First-principles data

Compound	Space group	Functional	Result
Cu2SnSe2S	Cc	r²SCAN	density 5.45 g/cm³; energy above competing phases 31 meV/atom; cohesive energy 3.53 eV/atom
MgCdSe2	P-4m2	r²SCAN+rVV10	density 4.50 g/cm³; energy above competing phases 14 meV/atom; cohesive energy 3.22 eV/atom
ZrTi3	P63/mmc	r²SCAN	density 5.17 g/cm³; energy above competing phases 45 meV/atom; cohesive energy 4.89 eV/atom; states at Fermi level 1.00 per eV per atom
Li₄CrCl₆F	No. 160	r²SCAN+U	density 2.12 g/cm³; energy above competing phases 25 meV/atom